First-principles data

## 3-layer WSe₂ with AbA BcB CbC stacking, stacking listed bottom to top, anions in uppercase
HSE06-D3(BJ) on r2SCAN+rVV10 geometries results
remark: not checked against measurements
potential step ΔV (upper minus lower vacuum): -44.8 mV
out-of-plane 2D polarization (positive upward): -0.397 pC/m

## gas-phase reaction Ir(allyl)(CO)2 + H2 → IrH(CO)2 + propene
CCSD(T)//PBE0-D3(BJ) results
remark: not checked against measurements
reaction enthalpy at 298 K: 127.4 kJ/mol

## gaseous RuHI2
ωB97M-V//PBE0-D3(BJ) results
broken-symmetry doublet–quartet energy difference, E(BS doublet) − E(quartet): 53.9 kJ/mol

## O in place of one Si atom in the top plane of the Ru/Si-terminated CsCl-type RuSi(110) surface, structural relaxation displaces oxygen from the site
rev-vdW-DF2 results
remark: metastable, as the impurity lies lower away from the site
height of the oxygen atom over the uppermost atoms of the pristine surface: 0.63 Å
off-center displacement of O: 1.74 Å
shortest d(O–Si): 1.66 Å
QTAIM charge of O: -1.30 e
maximum host-atom displacement: 0.33 Å

## one nickel atom on a suspended hexagonal BN single layer containing a double vacancy, adsorption configuration, supercell of 70 atoms excluding the adatom
r2SCAN+rVV10 results
absolute HOMO level on the vacuum scale, atom side: -5.51 eV
E_LUMO vs. vacuum level on the side with the atom: -4.28 eV

## 5-atom Cu cluster on TiN(111), with a full layer of O in the places of the next N, and H on one O in three, without surface reaction
DFT (PBEsol) results
remark: the same calculation in r2SCAN+rVV10 missed its lab check; an idealized termination; the flat form isn't level
energy of the heaped or upright form less the flat-lying form: -0.26 eV

## pair of neutral Ar and Kr atoms in vacuum, lowest-lying state found, taken as positive with the positive pole at Kr
scalar-relativistic r2SCAN results
dipole at 0.5 Å internuclear separation: 0.85 D
dipole at 0.6 Å internuclear separation: 0.19 D
dipole at 0.7 Å internuclear separation: -0.04 D
dipole at 0.8 Å internuclear separation: -0.02 D
dipole at 0.9 Å internuclear separation: -0.13 D
dipole at 1 Å internuclear separation: 0.28 D

## gaseous SiMe3(SH), name: trimethyl(sulfanyl)silane
ωB97M-V without VV10//ωB97X-D3(BJ) results
μ: 1.77 D